Simulation summary

Formula, Symmetry, System, Functional, Remark, Result, measured
Sn₂Ti₂ZrS₁₀, #12, "sheet, 2-layer slab", DFT-LDA, -, ionization energy 6.5 eV, -
WTe2, P-6m2, "sheet, 1 layer", r2SCAN+rVV10, -, theoretical Eg 1.2 eV, "WTe2 (1T', 6-layer polytype): band gap 0.06 eV (quantum spin Hall monolayer on bilayer graphene/6H-SiC, ARPES)"
AlFe₂Si, #221, "neutral antisite Fe on the Al sublattice (Fe_Al) (8-fold site), pure-element reservoirs, 32-atom supercell", DFT (PBEsol), -, E_form 0.6 eV, -
HgSe, Pnma, -, HSE06+D3, -, theoretical Eg 0.9 eV, HgSe (F-43m): band gap 0.0 eV (zero-gap material)
delafossite LaCuO2, R-3m, "In substituting for Cu, 1 in 8", r2SCAN meta-GGA, -, unit cell dimension a 3.853 Å; lattice constant c 17.02 Å; avg. dopant–NN distance (2 neighbors) 2.155 Å; volume change per atom 0.754 %, -
Hf2Pt2Se3Te5, P1, "V substituting for Pt (site 2 of 2), 1 in 4", r2SCAN+rVV10, doubtful: two programs disagree under rVV10, ΔE_sub -0.2 eV, -
Cs2ZrO3, Cmcm, "neutral O vacancy (3-fold site), 36-atom cell, from the pure elements", DFT (PBEsol), -, E_form 5.7 eV, -
Ca2LaIr, Pnma, "(100) surface, 7.5 Å film", DFT (PBEsol), -, work function 2.7 eV, -
RhIrW₂, #139, "neutral missing Ir atom (v_Ir), pure-element reservoirs, 32-atom supercell", PET-OMat-S (machine-learned potential), -, E_form 3.9 eV, -
ZnPd₇Sb₂As₂, #12, "substitutional Ga on the Zn site (Ga_Zn), 1 out of 4", PET-OMat-S (machine-learned potential), -, ΔE_sub -0.6 eV, -
rubidium tin trichloride (RbSnCl₃), #148, "neutral missing Rb atom (v_Rb), calculated in a cell of 30 atoms", r2SCAN meta-GGA, -, average outward movement of the atoms coordinating the defect site 0.260 Å; largest atomic shift in the host crystal 2.404 Å, -
BeMgSe₂, #8, "neutral missing Se atom (v_Se) (next to 1 Be), pure-element reservoirs, 48-atom supercell", r2SCAN meta-GGA, -, E_form 4.2 eV, -
FeBi2, I4/mcm, -, DFT (PBEsol), -, N(E) within ~0.2 eV of EF 0.941 states/eV per atom; spin polarization near the Fermi level -60.49 %; polycrystalline shear modulus in the Voigt-Reuss-Hill approximation 26.46 GPa; E_Hill 71.32 GPa; stiffness matrix element C11 117.0 GPa; stiffness matrix element C12 48.81 GPa, -
Lu₂MgB₆, #191, -, PET-MAD-S 1.6 (machine-learned potential), -, formation enthalpy -0.6 eV per atom, -
Al₇Mg₂Ba₃, #12, "neutral missing Mg atom (v_Mg), calculated in a cell of 36 atoms", SG4, -, N(E) within ~0.4 eV of EF 0.481 states/eV per atom, -
Ge₄S₂SeTe, #11, "(010) face, 9.8-Å-thick slab", WC, -, theoretical minimum direct band gap 0.541 eV, -
CrTaHfN₃, #12, -, PBEsol+DMFT, -, theoretical Eg 0.0 eV, -
Ti3VTe6, R-3, "neutral Ti vacancy (6-fold site), 30-atom cell", DFT (PBEsol), -, N(E) within ~0.4 eV of EF 0.713 states/eV per atom; spin polarization near the Fermi level 18.76 %; total spin moment per cell 4.702 μB; maximum site-projected spin moment 1.813 μB, -
ilmenite-type calcium tin oxide, -, "substitutional Au on the Sn site (Au_Sn), Au doping level: 25%", EV93, -, total spin moment per cell 0.997 μB; maximum site-projected spin moment 0.351 μB, -
Zn₂Cu₄Y, #139, "(100) face, 15.9-Å-thick slab", HISS, doubtful: it includes the strain energy of another functional's geometry, γ_surf 1.4 J/m2, -
Cu₄La₂GeSbP₂, #24, -, rev-vdW-DF2, -, N(E) within ~0.4 eV of EF 0.232 states/eV per atom, -
Al₃Fe₄, #139, "(101) face, 8.7-Å-thick slab", MACE-MPA-0 (machine-learned potential), -, γ_surf 2.0 J/m2, -
Ga₇P₆Sb, #160, "neutral missing Ga atom (v_Ga) (site 6 of 7), pure-element reservoirs, 42-atom supercell", r2SCAN+D3(BJ), -, E_form 4.2 eV, -
Ca2Pd3AuSi4, P-4m2, "neutral Ca vacancy, 40-atom cell", vdW-DF3-opt1, -, N(E) within ~0.4 eV of EF 0.489 states/eV per atom, -